Simulation summary

Within r²SCAN with HSE06 band edges, oxygen at the sulfur position (O_S) in ZrP2S6 [#84] (Wyckoff position 8k (0.21, 0.31, 0.18)) is found to have a number of unpaired spins in charge state +1 of 1 and a number of unpaired spins in charge state 0 of 0.00. Within DD-RSH-CAM, Zr on La's site in La3Cu3Bi4 [I-43d] is found to have a (0/+1) CTL above the VBM of 0.30 eV and a donor ionization energy (0/+1) of 0.00 eV. IrNi2Cr(101) surface [#119] (Ni termination above Ni and Ir and, on the other side, Cr termination above Ir) was studied in r2SCAN, where its averaged surface energy E_surf equals 2.66 J/m² and its mean direction-averaged surface stress (tensile positive) equals 1.5 N/m. strontium magnesium fluoride(010) surface [#63] (2 F termination above Sr, from the bulk band edges) was studied in r2SCAN, where its electron affinity (EA) equals 1.89 eV. Within r²SCAN with HSE06 band edges, the strontium vacancy (V_Sr) in SrB2S4 [#14] (at the allowed chemical potentials that minimize its formation energy) is found to have a defect formation energy ΔHD,q (q = +2, EF = EV) of 0.85 eV, a defect formation energy ΔHD,q (q = +1, EF = EV) of 1.70 eV, a defect formation energy ΔHD,q (q = 0, EF = EV) of 1.88 eV, a defect formation energy ΔHD,q (q = -1, EF = EV) of 2.62 eV and a defect formation energy ΔHD,q (q = -2, EF = EV) of 3.71 eV. Within r²SCAN+rVV10, K3SbSe3(210) surface [#198] (Sb termination above K and Se) is found to have an energy of filled surface states above the top of the valence band of 0.69 eV, an unoccupied surface-state position below the conduction band edge of 0.70 eV and a scalar surface stress ½ Tr f (positive if tensile) of 0.1 N/m. Within r2SCAN, the neutral germanium vacancy (V_Ge) in Fe13Ge3 [#221] (Ge-rich) (remark: ends as Fe on Ge's site beside a vacancy of Fe) is found to have a defect formation enthalpy ΔHf of 1.18 eV. Within r2SCAN, a small electron polaron in anti-bixbyite magnesium phosphide (remark: no self-trapped carrier was found) is found to have an energy gain of the trapped state over the delocalized state of 0.00 eV. Within HSE06, O vacancy in Mg6GeO8 [Fm-3m] (site 24e at 0.23 0 0) (remark: further charges may be stable) is found to have a (+1/+2) CTL above the VBM of 2.90 eV, a (+1/+2) CTL below the CBM of 3.28 eV, a (0/+1) CTL above the VBM of 3.38 eV and a donor ionization energy (0/+1) of 2.80 eV. The magnesium vacancy (V_Mg) in antifluorite magnesium silicide was studied in r²SCAN with HSE06 band edges, where its acceptor ionization energy (−1/0) equals 0.03 eV, its (−1/0) CTL below the CBM equals 0.54 eV, its (−2/−1) CTL above the VBM equals 0.10 eV and its (−2/−1) CTL below the CBM equals 0.46 eV. The neutral tungsten vacancy (V_W) in ditungsten nitride [#194] (W-rich) was studied in r2SCAN, where its ΔEf without atomic relaxation equals 2.62 eV and its change in total magnetic moment equals 0.0 μ_B. Within r2SCAN, a random alloy of Zr3Ge0.75As0.25 [P42/n] is found to have a V/N of 21.0 Å³/atom.